Calculated properties

* BaFeLaO6Ta (#82), -0.8% uniaxial strain along [100]: r2SCAN (remark: doubtful: the cells may be in different spin or electronic states, so their differences needn't come from the stated change) DOS near EF (about ±0.2 eV) 0.327 states/eV per atom, highest spin moment of any atom 3.592 μ_B
* Al5CoNi4 (#156), -3.6% biaxial strain in the (0001) plane: HSE06 DOS near EF (about ±0.2 eV) 0.312 states/eV per atom, spin polarization near the Fermi level -21.28 %, highest spin moment of any atom 1.793 μ_B
* NbSeTi (#129): rev-vdW-DF2 DOS near EF (about ±0.2 eV) 0.644 states/eV per atom
* Mg7Pt (#225): r2SCAN DOS near EF (about ±0.2 eV) 0.347 states/eV per atom